DFT results

TiTaN₃ (space group C2/m, no. 12) by DFT-r2SCAN → formation energy -1.39 eV per atom
CuCrTiO₄ (space group P2₁/m, no. 11) by r2SCAN+U → density 5.14 g/cm³, energy above competing phases 49 meV/atom
Ti₂GeO₆ (space group P4₂/mnm, no. 136) by DFT-HSE06 → theoretical band gap 3.02 eV
Ga3ZrO6 (space group R-3m) by DFT-r2SCAN → magnetic moment 0.00 μB per atom